crystal & symmetry & system & theory & bond angle θ(Si-F-Hf) [degrees] \\
\hline
HfSiO4 & No. 141 & F replacing O neighboring Ti replacing Hf, charge +1, Cs symmetry, atom: the defect's F, with 1 Si and 1 Hf as neighbours & r²SCAN & 163 \\